We ran PBEsol on substitutional Cl on the S site (site 1 of 6) in ordered Cd0.875Hg0.125S0.75Te0.25 [P3m1] (1 of 18 replaced) and found that its substitution energy E_sub is 0.39 eV.
We ran HSE06 on substitutional Mn on the Cu site in Mg4AuCu [I422] (1 of 4 replaced) (remark: doubtful: it includes the strain energy of another functional's geometry) and found that its substitution energy E_sub is 0.82 eV.
We ran PET-OMat-S (machine-learned potential) on substitutional Be on the Si site (site 3 of 3) in moissanite-6H (SiC) (1 of 24 replaced) and found that its substitution energy E_sub is 3.27 eV.
When substitutional Ni on the Co site in Nb2Cr3Co [R-3m] (1 of 4 replaced) is calculated with SevenNet-0 (machine-learned potential), the substitution energy E_sub is 0.01 eV.